CuZr2 (space group I4/mcm) / r2SCAN meta-GGA / resistivity times mean free path along worst axis: 11.0 ×10⁻¹⁶ Ω m²
AuIrSr4 (space group P4/mmm) / r2SCAN meta-GGA / resistivity times mean free path along worst axis: 107 ×10⁻¹⁶ Ω m²
Th2Ga2Te (space group R-3m) / r2SCAN+rVV10 / resistivity times mean free path along worst axis: 43.6 ×10⁻¹⁶ Ω m²
CuNi2 (space group P-3m1) / r2SCAN meta-GGA / resistivity times mean free path along worst axis: 6.83 ×10⁻¹⁶ Ω m² / spin polarisation of current: 38 %
PtPd6Mn2 (space group C2/m) / r2SCAN meta-GGA / resistivity times mean free path along worst axis: 15.6 ×10⁻¹⁶ Ω m²
RuLa2Ca2 (space group P4/mmm) / r2SCAN meta-GGA / resistivity times mean free path along worst axis: 31.9 ×10⁻¹⁶ Ω m²
Ru5VZr2B2 (space group P4/mbm) / r2SCAN meta-GGA / resistivity times mean free path along worst axis: 26.4 ×10⁻¹⁶ Ω m²
SrPd3In3 (space group P63/m) / r2SCAN meta-GGA / resistivity times mean free path along worst axis: 52.2 ×10⁻¹⁶ Ω m²